Computed values

Task: estimate the r²SCAN result for Cs2Rb2Ge4Nb2O15 in C2.
Answer: heat of formation -2.20 eV atom⁻¹

Task: estimate the r²SCAN result for the (110) surface of Sc5Ge2S3 in I4/mmm (remark: on (110), next to Ge and Sc).
Answer: activation barrier E<sub>a</sub> for dissociative adsorption of H<sub>2</sub>(g) calculated with the r2SCAN functional 0.49 eV, r2SCAN E<sub>act</sub> for H<sub>2</sub>_ads dissociation 0.72 eV, energy of the H<sub>2</sub> dissociation transition state with the r2SCAN functional 0.49 eV and r2SCAN dissociative adsorption energy of H<sub>2</sub> (adjacent fragments) 0.43 eV

Q: What does HSE give for Cl<sub>36</sub>Na<sub>18</sub>PtV<sub>5</sub> in P2, no. 3?
A: The mean atomic volume is 25.7 Å³/atom.

Q: What does r²SCAN give for Al<sub>3</sub>MnYZr in P6<sub>3</sub>mc, no. 186?
A: The shear elastic modulus is 74 GPa and the modulus of elasticity is 176 GPa.

Task: estimate the HSE result for CdBeS2 in Pna21.
Answer: calculated smallest direct gap 3.64 eV and calculated electronic band gap E<sub>g</sub> with SOC included 3.62 eV

Q: What does G0W0 from r2SCAN give for K<sub>2</sub>Mg<sub>5</sub>O<sub>8</sub>Sn in R-3m, no. 166?
A: The calculated G₀W₀ quasiparticle band gap is 5.42 eV.

Q: What does r²SCAN give for Mn<sub>2</sub>SiW in Fm-3m, no. 225?
A: The net spin moment is 0.00 μ_B/atom.

Q: What does r²SCAN give for CZnZr<sub>3</sub> in Cmcm, no. 63?
A: The calculated energy gap is 0.00 eV.